{"formula": "Mg3WO6", "sg": "R3", "xc": "DFT-r2SCAN", "formation energy from the elements [eV atom⁻¹]": -2.8}